Crystal & Symmetry & Case & Method & Remark & Result & experiment \\
\hline
monoclinic Al₄BaGeTe₈ & C2 & - & DFT-r2SCAN & - & shear modulus 12 GPa; modulus of elasticity 30 GPa & - \\
Cd$_7$In$_3$Rb$_4$Sb$_{13}$ & R3m & temperature: 300 & Boltzmann equation in r2SCAN+rVV10 & - & directionally averaged lattice thermal conductivity κ$_L$ at 300 K from the r2SCAN phonon BTE 0.83 W/mK; lattice contribution to the thermal conductivity along the least conducting axis at 300 K, calculated by solving the BTE with the r²SCAN functional 0.82 W/mK; κ$_{ph}$ anisotropy ratio (max/min, 300 K, r2SCAN-BTE) 1.05; r2SCAN+vdW average phonon linewidth-to-frequency ratio at 300 K 2.5 % & - \\
La2Mo3O12 & C2/c & temperature: 300 & Boltzmann equation in PET-MAD, on a structure that the potential relaxed and DFT didn't & - & fractional contribution of the wave-like channel to κ$_{ph}$ at T = 300 K from the BTE using a machine-learning potential (MLP) 30.68 %; 4-phonon scattering normalised by total scattering for heat-transporting modes at 300 K (phonon Boltzmann equation, MLFF) 8.3 %; cutoff MFP giving half of the total lattice thermal conductivity at 300 K by the BTE with a machine-learned force field 12.2 nm; 300 K lattice thermal conductivity (LTC) along a from the Peierls–Boltzmann equation using a machine-learned potential 1.53 W/mK; lattice thermal conductivity along the b axis at 300 K from the Boltzmann transport equation with a machine-learning potential 1.31 W/mK; lattice thermal conductivity along the c axis at 300 K (BTE, MLIP) 1.22 W/mK & - \\
NiO$_2$ & C2/m & - & r2SCAN+U+rVV10 & - & shear modulus 111 GPa; modulus of elasticity 283 GPa & - \\
AlMoO$_4$ & Cmmm & start: r²SCAN & DFT (r2SCAN) & - & E$_g$ (r2SCAN starting point of G0W0) 0.56 eV & - \\
B$_2$CsO$_6$P & Pna2$_1$ & non-spin-polarized & DFT-r2SCAN & - & V/N 13.4 Å³/atom & - \\
Au$_2$Na$_2$Zn & I4/mmm & - & DFT-r2SCAN & - & heat of formation -0.14 eV per atom & - \\
In$_2$Se$_3$ & P6$_3$mc & - & r2SCAN+rVV10 & - & ρ$_{calc}$ 6.07 g/cm³; formation energy with respect to competing phases 16 meV atom⁻¹; cohesive energy (E$_{coh}$) 3.34 eV per atom & In2Se3 (P63/mmc): density = 5.67 g/cm³; In2Se3 (phase not stated): cohesive energy = 3.05 eV per atom (heats of formation) \\
Cl$_6$LiV & R$\bar{3}$ & (10$\bar{1}$1) facet & r2SCAN+rVV10 & may be polar & surface energy σ 0.29 J m⁻² & - \\
Al$_2$GeO$_9$Ti$_2$ & C2/c & - & Slack's formula on r2SCAN's elastic constants & - & κ$_L$ (Slack, 300 K) 11.2 W/mK & - \\
ZnSb2 & P21/c & temperature: 300 & DFT-r2SCAN & - & largest principal value of the r2SCAN BTE lattice thermal conductivity tensor at 300 K 8.73 W/mK; average lattice thermal conductivity κ$_L$ at 300 K without isotope scattering (Boltzmann transport equation, r2SCAN) 6.89 W/mK; τ$_{4ph}$⁻¹/τ$_{tot}$⁻¹ for heat-carrying modes (r2SCAN-BTE, T = 300 K) 11.3 %; Λ at κ$_{cum}$/κ$_L$ = 0.5 (r2SCAN phonon BTE, 300 K) 149.6 nm; κ$_{ph}$,a (300 K, r2SCAN BTE) 5.90 W/mK; lattice thermal cond. κ$_{latt}$ ∥ b (T = 300 K, r2SCAN, Boltzmann eq.) 5.97 W/mK & - \\
PdRe2O8 & Fddd & - & DFT-HSE06 & - & calculated E$_{gap}$ 3.10 eV & - \\
BeCuO$_2$ & P4$_2$/mmc & temperature: 300 & r2SCAN+U & without scattering by spins & lattice thermal conductivity along the most conductive direction at 300 K (BTE, r2SCAN+U) 84.39 W/mK; average lattice thermal conductivity of the isotopically pure crystal at 300 K (BTE, r2SCAN+U) 74.68 W/mK; κ$_L$ along a at 300 K (BTE, r2SCAN+U) 84.39 W/mK; κ$_{lat}$,b (300 K, BTE, r²SCAN+U) 84.39 W/mK; κ$_{ph}$ ∥ c (300 K, BTE, r2SCAN with Hubbard U) 44.59 W/mK & - \\
O$_6$PbSn$_2$ & Pbcn & carriers: electrons, level: amset-hse06, length: 40, thickness: 5, oxide: 1.5, gates: 1, supply: 1, off: -10 & DFT-HSE06 & - & sub-threshold swing S of the n-type device 65 mV per decade; n-channel DIBL coefficient 27 mV/V; electron mobility μ$_e$ in the channel direction 339 cm²/Vs; POP scattering rate for electrons in the channel 28.2 per ps & - \\
O$_5$P$_2$ & C2/c & (010) facet & DFT-r2SCAN & - & surface energy σ 0.67 J m⁻² & - \\
CdSb$_2$Zn & P2$_1$/c & temperature: 300 & Boltzmann equation in PBEsol & - & average lattice thermal conductivity at 300 K from the Boltzmann transport equation (PBEsol) 0.84 W/mK; phonon thermal conductivity κ$_{ph}$ in the direction where it is lowest, from the Boltzmann equation with the PBEsol functional at 300 K 0.76 W/mK; κ$_L$,max/κ$_L$,min at 300 K from the PBEsol phonon BTE 1.27; PBEsol-BTE average phonon linewidth normalized by frequency at 300 K 5.83 %; ratio of off-diagonal to total phonon thermal conductivity at 300 K in a PBEsol BTE calculation 19.03 % & - \\
B$_2$Ta$_3$W$_4$ & Cmmm & (110) facet & DFT-r2SCAN & - & surface energy σ 4.03 J m⁻² & - \\
B$_4$TaZr & R$\bar{3}$m & - & DFT-r2SCAN & - & ρ$_{calc}$ 8.72 g/cm³; formation energy with respect to competing phases 30 meV atom⁻¹; cohesive energy (E$_{coh}$) 7.28 eV per atom; DOS at the Fermi level 0.09 per eV per atom & - \\
BMo$_2$ & Fddd & (013) facet & DFT-r2SCAN & - & surface energy σ 3.06 J m⁻² & - \\
Rh$_2$Sb$_2$Sr & P4/nmm & (100) facet & DFT-r2SCAN & - & electron work function 3.88 eV & - \\
BaCu$_{30}$O$_{16}$ & C222 & - & r2SCAN+U & - & total magnetic moment per atom 0.00 μ_B/atom & - \\
Cd$_2$RaSb$_2$ & Pnma & temperature: 300 & r2SCAN+rVV10 & - & largest principal value of the r2SCAN BTE lattice thermal conductivity tensor at 300 K 1.16 W/mK; average lattice thermal conductivity κ$_L$ at 300 K without isotope scattering (Boltzmann transport equation, r2SCAN) 0.82 W/mK; τ$_{4ph}$⁻¹/τ$_{tot}$⁻¹ for heat-carrying modes (r2SCAN-BTE, T = 300 K) 12.1 %; Λ at κ$_{cum}$/κ$_L$ = 0.5 (r2SCAN phonon BTE, 300 K) 11.5 nm; κ$_{ph}$,a (300 K, r2SCAN BTE) 0.59 W/mK; lattice thermal cond. κ$_{latt}$ ∥ b (T = 300 K, r2SCAN, Boltzmann eq.) 1.16 W/mK & - \\
Cs$_4$S$_5$Sc$_2$ & P$\bar{1}$ & (1$\bar{1}$0) facet & DFT-r2SCAN & - & surface energy σ 0.13 J m⁻² & - \\
AuGaTe$_2$ & Ibam & temperature: 300 & Boltzmann equation in r2SCAN+rVV10 & - & average frequency-normalised phonon linewidth at 300 K (Boltzmann transport, r2SCAN) 9.34 % & - \\
MgSc3CrZr3N8 & R-3m & - & DFT-r2SCAN & - & lowest intraband plasma frequency over all polarization directions 4.37 eV; intraband plasma frequency maximised over crystal directions 4.42 eV; unscreened plasma frequency along a 4.37 eV; b-axis plasma energy ħω_p 4.37 eV; plasma frequency ω$_p$ along c 4.42 eV; RMS Fermi velocity v$_F$,rms 7.42 10⁵ m/s & - \\
As$_2$Cd & I4$_1$22 & - & r2SCAN+rVV10 & - & ρ$_{calc}$ 5.83 g/cm³; formation energy with respect to competing phases -25 meV atom⁻¹; cohesive energy (E$_{coh}$) 2.62 eV per atom & density = 5.88 g/cm³ (tetragonal) \\
Ta2FeNi4 & C2/m & - & Meep, on r2SCAN & - & wire-grid polarizer extinction ratio at 365 nm 40.2 dB; TM transmittance of the wire-grid polarizer at 365 nm 64 % & - \\
Te & R$\bar{3}$m & - & r2SCAN+rVV10 & - & ρ$_{calc}$ 6.65 g/cm³; cohesive energy (E$_{coh}$) 2.44 eV per atom; DOS at the Fermi level 0.539 per eV per atom & Te (P3121): cohesive energy = 196.7 kJ/mol, or 2.039 eV per atom (standard enthalpy of atomisation); Te (hcp): density = 6.24 g/cm³ \\
V3(O2)F13 & Pnma & - & r2SCAN+U+rVV10 & - & V/N 13.4 Å³/atom & - \\
triclinic WO3 & P-1 & - & DFT-r2SCAN & - & ρ$_{calc}$ 7.19 g/cm³; formation energy with respect to competing phases -49 meV atom⁻¹; cohesive energy (E$_{coh}$) 6.44 eV per atom & density = 7.16 g/cm³ (triclinic), cohesive energy = 6.3084 eV per atom (triclinic, 0 K) \\
B$_2$MnNiO$_6$ & R$\bar{3}$ & temperature: 300 & r2SCAN+U & without scattering by spins & lattice thermal conductivity along the most conductive direction at 300 K (BTE, r2SCAN+U) 26.49 W/mK; average lattice thermal conductivity of the isotopically pure crystal at 300 K (BTE, r2SCAN+U) 24.48 W/mK; κ$_L$ along a at 300 K (BTE, r2SCAN+U) 26.49 W/mK; κ$_{lat}$,b (300 K, BTE, r²SCAN+U) 26.49 W/mK; κ$_{ph}$ ∥ c (300 K, BTE, r2SCAN with Hubbard U) 18.77 W/mK & - \\
CaZn10In & I41/amd & - & DFT-r2SCAN & - & heat of formation -0.18 eV per atom & - \\